Calculated properties

We ran PBEsol on the (001) surface of rock-salt TaC in Fm-3m (11.1 Å film) and found that its calculated E_gap is 0.00 eV.
When neutral Ca on the Zn site (CaZn) (site 2 of 3) in CaZnO₂ in P3m1 (36-atom cell, μi = μi(pure element)) is calculated with PBEsol, the defect formation energy is -3.52 eV.
We ran rev-vdW-DF2 on Bi substituting for Mo (site 1 of 4) in Mo4SSeTe6 in Pm (1 in 8) (remark: doubtful) and found that its substitution energy is 3.23 eV.
When the (111) face of L12 ScIn₃ in Pm3̄m (d_slab = 5.1 Å) is calculated with PBEsol, the surface energy per unit area is 0.85 J/m2.